{"compound": "HfZrGe2", "space_group": "P4/mmm", "method": "optB88-vdW", "electronic density of states near the Fermi level (within about 0.2 eV) [states/eV per atom]": 0.232, "mean carrier speed at the Fermi energy [10⁵ m/s]": 4.275}
{"compound": "HfSnSe2Te2", "space_group": "P-3m1", "system": "uniaxial [0001] strain of -3.6%, laterally clamped", "method": "LDA", "electronic density of states near the Fermi level (within about 0.2 eV) [states/eV per atom]": 0.192}
{"compound": "full-Heusler TiCo2Ge", "system": "constrained to the TiCo2Si lattice", "method": "HSE06", "electronic density of states near the Fermi level (within about 0.2 eV) [states/eV per atom]": 0.122, "degree of spin polarisation around EF [%]": 100, "maximum spin magnetic moment on a single atom [Bohr magnetons]": 1.364}
{"compound": "RhCuAs", "space_group": "F-43m", "method": "r2SCAN", "electronic density of states near the Fermi level (within about 0.2 eV) [states/eV per atom]": 0.623, "mean carrier speed at the Fermi energy [10⁵ m/s]": 6.296, "direction-averaged ωp [eV]": 6.956, "direction-averaged resistivity scaling figure of merit (ρ0λ) [10⁻¹⁶ Ω m²]": 7.190}
{"compound": "MgLa2", "space_group": "Cmcm", "system": "biaxial ε∥ = +1%, (001) plane", "method": "N12-SX", "electronic density of states near the Fermi level (within about 0.2 eV) [states/eV per atom]": 0.915}
{"compound": "Ta8Al", "space_group": "I4/mmm", "system": "biaxial ε∥ = -0.5%, (001) plane", "method": "LDA", "electronic density of states near the Fermi level (within about 0.2 eV) [states/eV per atom]": 1.056}
{"compound": "Zn2Ge", "space_group": "Fm-3m", "system": "constrained to the Zn2Si lattice", "method": "LDA", "electronic density of states near the Fermi level (within about 0.2 eV) [states/eV per atom]": 0.191, "mean carrier speed at the Fermi energy [10⁵ m/s]": 10.48}
{"compound": "Cu3AsS4", "space_group": "I-42m", "method": "r2SCAN", "electronic density of states near the Fermi level (within about 0.2 eV) [states/eV per atom]": 0.077}
{"compound": "In4AlAs3Sb2", "space_group": "R3m", "system": "+0.75% biaxial strain in the (0001) plane", "method": "PBEsol", "electronic density of states near the Fermi level (within about 0.2 eV) [states/eV per atom]": 0.041, "strain energy Es [meV atom⁻¹]": 1.060, "mean in-plane normal stress in the tension-positive convention [GPa]": 0.756}
{"compound": "NbTaSi2C4", "space_group": "P3m1", "system": "-2.4% uniaxial strain along [11-20], other dimensions held", "method": "optB88-vdW", "electronic density of states near the Fermi level (within about 0.2 eV) [states/eV per atom]": 0.408, "strain energy Es [meV atom⁻¹]": 8.730, "longitudinal stress in uniaxial tension (+) or compression (−) [GPa]": -9.467}
{"compound": "AuAs", "space_group": "Cmcm", "system": "constrained to the AuSb lattice", "method": "HSE06", "remark": "doubtful: it relaxed to a cell whose proportions differ from the given one's by over 8%", "electronic density of states near the Fermi level (within about 0.2 eV) [states/eV per atom]": 0.393, "mean carrier speed at the Fermi energy [10⁵ m/s]": 5.463}
{"compound": "Nb4ZnSnC2", "space_group": "P-6m2", "method": "HSE06", "electronic density of states near the Fermi level (within about 0.2 eV) [states/eV per atom]": 0.380}